Simulation summary

According to HSE06+D3, BiClF8 (space group P-1) has a magnetic moment of 0.00 μB/atom. At the DFT-r2SCAN level, Ti3CBi (space group Cmcm) shows a magnetic moment of 0.00 μB/atom. According to DFT-HSE06, CuHg2GaS4 (space group I-4) has a magnetic moment of 0.00 μB/atom. At the rev-vdW-DF2 level, LaIr2As2 (space group P4/nmm) shows a magnetic moment of 0.00 μB/atom. According to r²SCANh, Sr2Nb2O7 (space group Cmc2_1) has a magnetic moment of 0.00 μB/atom. At the r²SCAN+rVV10 level, SrMgIn2 (space group Pnma) shows a magnetic moment of 0.00 μB/atom. According to DFT-r2SCAN, Heusler ScAg2In has a magnetic moment of 0.00 μB/atom. At the DFT-r2SCAN level, Na6ZnSn2 (space group C2/m) shows a magnetic moment of 0.00 μB/atom. According to DFT-r2SCAN, Y2PdGe (space group Amm2) has a magnetic moment of 0.00 μB/atom. According to DFT-r2SCAN, Y6CoNi (space group Pmc21) has a magnetic moment of 0.14 μB/atom. At the r²SCAN+rVV10 level, CsYP4O12 (space group C2/c) shows a magnetic moment of 0.00 μB/atom. At the r²SCAN+U level, GaV2O6 (space group Cm) (remark: the magnetic order is undecided) shows a magnetic moment of 0.11 μB/atom. According to DFT-r2SCAN, Ir4Cu (space group I4/m) has a magnetic moment of 0.00 μB/atom. At the DFT-r2SCAN level, MnFe6Si (space group Cmmm) shows a magnetic moment of 1.24 μB/atom. According to DFT-r2SCAN, ScMo (space group Pm-3m) has a magnetic moment of 0.00 μB/atom. According to DFT-r2SCAN, Hf2Ag (space group I4/mmm) has a magnetic moment of 0.00 μB/atom. At the DFT-r2SCAN level, KSbO3-type Bi3Ru3O11 (remark: the magnetic order is undecided) shows a magnetic moment of 0.04 μB/atom. At the DFT-r2SCAN level, ScMg2Zn (space group Pmma) shows a magnetic moment of 0.00 μB/atom. According to DFT-HSE06, RbCu3Se2 (space group C2) has a magnetic moment of 0.00 μB/atom. According to DFT-r2SCAN, YCu3O4 (space group Pm-3n) has a magnetic moment of 0.00 μB/atom. According to r²SCAN+rVV10, Sr4Cu2O7 (space group P2_1/c) has a magnetic moment of 0.00 μB/atom. At the DFT-HSE06 level, CaZn2N2 (space group P-3m1) shows a magnetic moment of 0.00 μB/atom. At the r²SCAN+D4 level, Tb2NCl2 (space group P-3m1) (remark: 4f moments left out) shows a magnetic moment of 0.00 μB/atom. According to r²SCAN+rVV10, YSe2 (space group Immm) has a magnetic moment of 0.00 μB/atom. At the rev-vdW-DF2 level, Nb3AlC2 (space group P6_3/mmc) shows a magnetic moment of 0.00 μB/atom. According to DFT-r2SCAN, SrZrGe2O7 (space group C2) has a magnetic moment of 0.00 μB/atom. At the DFT-r2SCAN level, HgAuS (space group C2/m) shows a magnetic moment of 0.00 μB/atom. According to rev-vdW-DF2, Ba2CuS2Br2 (space group I4/mmm) has a magnetic moment of 0.00 μB/atom. At the DFT-r2SCAN level, Zn2Ti5N3 (space group R-3m) shows a magnetic moment of 0.00 μB/atom. At the r²SCAN+rVV10 level, Cs3LaBi2O6 (space group P-3m1) shows a magnetic moment of 0.00 μB/atom. At the r²SCAN+rVV10 level, Bi2ScS4Br (space group Pnma) shows a magnetic moment of 0.00 μB/atom. According to DFT-r2SCAN, RuB4 (space group Pmmn) has a magnetic moment of 0.00 μB/atom.